DFT results

With RPBE ΔSCF on r2SCAN+rVV10 geometries, we obtain for a surface Co atom (bonded to 9 Co, and to Mo of the adsorbate; 0.2 Å below the adsorbate-free surface's top heavy atom) beside reacted MoCl5 (split into Cl4Mo (on Co) and Cl (on Co)) on clean Co(0001) surface (coverage = 1.19/nm2) (remark: its lab check passed, but had no case like this; other products may be lower; about the mean of a spin-split line) a Co 2p3/2 core-level shift with respect to the substrate line of 0.24 eV.